{"compound": "amorphous InGaZnO4", "system": "In atom (with a share of the trapped electrons; neighbours O at 2.15, 2.20 and 2.22 Å; nearest metal In at 2.85 Å; 2.95 Å from the defect) at interstitial H (charge -1; as a hydroxyl; nearest metals Ga at 2.7 Å, In at 2.8 Å, In at 2.8 Å, Zn at 2.9 Å and In at 2.9 Å)", "method": "LAK on r²SCAN geometries", "remark": "such values missed their lab check, which had only other elements; a learned potential made the glass; it may ionize in a larger cell; metals trap two of the electrons, and in HSE06 such forms are almost never as stable as charge +1", "quadrupole coupling C_Q of ¹¹⁵In [MHz]": -301, "field-gradient asymmetry η": 0.55}
{"compound": "amorphous HfO2 with 6.7 OH per nm²", "system": "reaction O-[C6H11]* + Ru(EtCp)2 → O-Ru(EtCp)* + [C6H11]EtCp (Ru(EtCp)2 = bis(ethylcyclopentadienyl)ruthenium) at a full inhibitor layer of 3-hexyne (bound by hexyne + H* → C6H11*; 2.5 per nm²), 1.19 nm² cell", "method": "rev-vdW-DF2//r²SCAN+rVV10", "remark": "not checked against measurements; one patch of a glass that a learned potential made", "reaction energy (from the separated reactants to the adsorbed products) [eV]": 1.53}
{"compound": "SiO2(101) surface in the α-cristobalite phase with a silanol number of 4.9 OH/nm² (single silanols)", "system": "etch step (*O)2SiCl2 + HF(g) → (*O)SiCl2F + *OH (HF breaking the Si-O back bond; once the site has reacted with 1 HCl), supercell cross-section 1.63 nm²", "method": "rev-vdW-DF2//r²SCAN+rVV10", "remark": "not checked against measurements", "adsorption energy before reaction (negative if bound) [eV]": -0.59, "reaction energy (from the separated reactants to the product) [eV]": 0.02, "reaction energy (from the separated reactants to the product, at the best site found) [eV]": -0.48}
{"compound": "amorphous Ta2O5 with 4.7×10¹⁴ OH/cm²", "system": "3-hexyne adsorbed, simulation cell cross-section 1.27 nm²", "method": "transition-state theory on optB88-vdW//r²SCAN+rVV10", "remark": "not checked against measurements; one patch of a glass that a learned potential made; the slab has a lower form", "Arrhenius activation energy of molecular desorption (250 °C) [eV]": 0.99, "log10 of the rate constant of molecular desorption in s⁻¹ (150 °C)": 5.3, "log10 of the rate constant of molecular desorption in s⁻¹ (250 °C)": 7.6, "log10 of the rate constant of molecular desorption in s⁻¹ (350 °C)": 9.1, "log10 of the rate constant of molecular desorption in s⁻¹ (450 °C)": 10.2}
{"compound": "Co(CH2CHCH2) on Co/Si-terminated CoSi(100) with 8.5 preadsorbed SiCl per nm²", "system": "cell cross-section 1.17 nm^2", "method": "rev-vdW-DF2", "remark": "the search may have missed a lower arrangement of the layer", "shortest bond from adsorbate Co to surface Si [Å]": 2.31, "shortest bond from adsorbate Co to surface Co [Å]": 2.63, "shortest bond from adsorbate C to surface Si [Å]": 1.94, "longest C-H bond length within the adsorbate [Å]": 1.10, "longest Co-C bond length within the adsorbate [Å]": 2.13, "longest C-C bond length within the adsorbate [Å]": 1.49}
{"compound": "Mg-doped GaAs (F-43m, 6.9×10²⁰ cm⁻³, 3.12% of Ga sites substituted)", "system": "periodic neutral impurities, r2SCAN lattice of the undoped host, spin-orbit coupling neglected", "method": "r²SCAN", "remark": "the same calculation in HSE06 missed its lab check", "rise of the absorption edge [eV]": 0.422, "optical effective mass of the holes [m_e]": 0.427, "unscreened plasma energy [eV]": 1.49}
{"compound": "porous OSG low-k dielectric (SiCOH) with Si:CH3 = 3:2 (represented by Si27C18O45H54)", "system": "one Xe atom, static, min.-energy site, 1 cell, d(center–nearest atom) = 2.95 Å in pristine glass, min. contact d(Xe···H) = 3.23 Å", "method": "r²SCAN+rVV10", "remark": "the glass is a bond-switching model", "harmonic wavenumber of the guest with the glass held still (highest mode) [cm-1]": 40, "harmonic wavenumber of the guest with the glass held still (2nd highest mode) [cm-1]": 30, "harmonic wavenumber of the guest with the glass held still (3rd highest mode) [cm-1]": 20}
{"compound": "pristine W(110)", "system": "reaction C5H13O2Si* + H2O → C5H14O3Si + H* at a full inhibitor layer of trimethoxy(propyl)silane (bound by Si(nPr)(OMe)3 → SiC5H13O2* + CH2O* + ½ H2; 2.0 per nm²), simulation cell cross-section 1.48 nm²", "method": "RPBE//r²SCAN+rVV10", "remark": "r2SCAN+rVV10 missed its lab check on layers' densities and losses; other bonds change too; the reference surface relaxed to a lower form", "reaction energy (from the separated reactants to the adsorbed products) [eV]": 0.12, "reaction energy (from the separated reactants to the separated products) [eV]": -1.91, "desorption energy of the gaseous product [eV]": -2.03}
{"compound": "Pca2_1 ZrO2(111) ferroelectric capacitor with N-terminated VN(111) electrodes under short-circuit boundary conditions", "system": "6 cation monolayers, rocksalt VN epitaxially strained to the ferroelectric, atomically sharp interfaces, monodomain, P referenced to the Fm-3m fluorite phase", "method": "PBEsol on r²SCAN+rVV10 geometries", "remark": "the same calculation in r2SCAN+rVV10 missed its lab check; the electrode is strained by up to 6.5%; an electrode reconstructed; includes any change in the interface's bonding", "change in the electron barrier on polarization switching (pointing away from the electrode minus toward it) [eV]": -0.33}
{"compound": "gas-phase reaction Cu(hfac)2(NH2Me) → Cu(hfac)2 + MeNH2", "system": "hfac: hexafluoroacetylacetonato", "method": "a collision-limit estimate on ωB97M-V//PBE0-D3(BJ)", "remark": "not checked against measurements", "log10 of an upper bound on the high-pressure rate constant in s⁻¹ (200 °C)": 9.1, "log10 of an upper bound on the high-pressure rate constant in s⁻¹ (300 °C)": 10.6, "log10 of an upper bound on the high-pressure rate constant in s⁻¹ (400 °C)": 11.7}
{"compound": "O-doped stepped Ir(211) (one dopant atom on the Ir site 2.2 Å below the surface)", "system": "optimized geometry has O off its nominal site", "method": "r²SCAN+rVV10 on rescaled rev-vdW-DF2 geometries", "remark": "the same calculation in rev-vdW-DF2 missed its lab check on pure metals; metastable, as the impurity lies over 1 eV lower away from the site", "substitution energy (O taken from gaseous H2O minus H2, Ir returned to solid Ir) [eV]": 3.49, "segregation energy (from the like site 4.6 Å deep, negative if this site is favored) [eV]": -0.70}
{"compound": "aqueous conversion of [TeO2(OH)]⁻ (trigonal pyramidal, singlet) to [TeO(OH)3]⁻ (seesaw, singlet)", "system": "water in the balanced reaction taken as liquid", "method": "PBE0-D3(BJ)/SMD//B3LYP-D4 with no outer waters", "remark": "not checked against measurements", "standard Gibbs energy change at 25 °C [kJ/mol]": 12.3}